1. amorphous InGaZnO4 of low density (4.75 g/cm³), O atom (bonded to 2 In and 1 Zn; 3.27 Å from the defect) at interstitial H (charge +1; as a hydroxyl; nearest metals Ga at 2.4 Å, In at 2.7 Å, Zn at 2.9 Å, In at 2.9 Å and Zn at 3.2 Å): LAK on r²SCAN geometries (remark: such values missed their lab check; a learned potential made the glass; the sign means little, as η is near 1) C_Q(¹⁷O) -4.64 MHz
2. α-cristobalite SiO2(101) with 4.9 single silanols per nm², etch step (*O)3ZrF + HF(g) + H2O(g) → (*O)2ZrF2···*OH + H2O(g) (HF adding across the Zr-O back bond, with H2O as the proton's relay; Zr in place of the reacting Si atom), 1.63 nm² cell: r²SCAN+rVV10 d(Zr–F) of the new bond in the product 1.96 Å, d(O–H) of the new bond in the product 0.97 Å